First-principles data

formula	space group	system	method	remark	magnetic moment [μB per atom]	measured
ordered FeS₀.₂₅Te₀.₇₅	Pmm2, No. 25	+1% equibiaxial strain in (100)	BLYP	doubtful: it relaxed to a cell whose proportions differ from the given one's by over 8%	1.3	-
CoLaMn	Imma, No. 74	-	DFT-PBEsol	-	1.0	-
B2 AuMn	Pm3̄m, No. 221	-	LDA (VWN)	-	0.0	-
FeMnPt₂	P4/mmm, No. 123	-	DFT-PBE	not the ground state	1.9	-
MnZn	Pm3̄m, No. 221	-	PBE+SOC	-	1.4	-
Nb5Mn5Si6	P31m	-	DFT-PBEsol	-	0.6	-
Heusler Au₂InTm	-	-	PW91	-	0.3	-
Ca₄Ni₉O₁₇	C2, No. 5	-	DFT (r2SCAN)	-	0.5	-
SrNiO2	Pnma	on the lattice of SrZnO2	DFT-PBE	-	0.5	-
ordered NaMnAs₀.₅Sb₀.₅	P4mm, No. 99	-	PBE0	-	0.0	-
MnO₆Te₂	P2₁/c, No. 14	-	DFT (r2SCAN)	-	0.3	-
AlFeLa₂O₆	P4/mmm, No. 123	-	DFT (r2SCAN)	doubtful	0.2	-
Ni	Fm-3m	-	WC	-	0.6	saturation moment per atom 0.6 μB (fcc)
Li3Fe4ZnO8	P-1	-	PBE+U	-	0.1	-
B₄MnTa	R3m, No. 160	+2% equibiaxial strain in (0001)	DFT-PBEsol	-	0.2	-
NiFe	Cm	-1% biaxial strain in the (001) plane	DFT-PBE	-	1.6	unstrained Fe0.5Ni0.5 (alloy, Fm-3m): saturation moment per atom 1.56 μB (single crystal, 300 K, disordered, volume magnetization)